Calculated properties

Compound, System, Functional, Remark, Result
vacuum-separated ZrO2 (001) slab containing 6 cation planes and constructed from the non-centrosymmetric orthorhombic structure (space group Pca2_1), "polar axis c, bare, faces named by its polarization as cut", HSE06 on r2SCAN+rVV10 geometries, "not checked against measurements; the film left that phase as it relaxed, and what it became depends on the search; the k-mesh can miss a band edge", ionisation energy of the positively polarised face 8.18 eV; IP (P⁻ surface) 8.18 eV; P+ surface electron affinity 2.94 eV; P− surface electron affinity 2.94 eV; computed E_gap (counting any surface states) 5.24 eV
a free-standing (110) film of 16 cation layers cut from polar orthorhombic (Pca21) Hf0.5Zr0.5O2, "polar axis c, Hf and Zr in alternate planes, bare", one-shot HSE06 on r2SCAN+rVV10 orbitals and geometries, not checked against measurements; the k-mesh can miss a band edge, mean ionization potential (IP) of the top and bottom surfaces 6.58 eV; electron affinity E_vac − E_C (avg. of both sides) 1.38 eV; computed E_gap (counting any surface states) 5.20 eV
"substrate-free HfO2 film 6 cation layers thick, cut parallel to the (011) plane of the monoclinic P21/c crystal", bare, one-shot HSE06 on r2SCAN+rVV10 orbitals and geometries, this method missed its lab check; the k-mesh can miss a band edge, ionisation energy from the bulk band edge (mean of both faces) 7.09 eV
(100) slab in vacuum with 4 cation layers cleaved from bulk α-PbO2-type TiO2 (space group Pbcn), "indexed on a 4.5 × 5.5 × 4.9 Å cell, bare", r2SCAN+rVV10, the same calculation in HSE06 missed its lab check; the k-mesh can miss a band edge, ionisation energy from the bulk band edge (mean of both faces) 8.19 eV